1. hexagonal MoP (P6̄m2), under an applied pressure of 4 GPa: GGA-PBEsol relative volume variation -1.641 %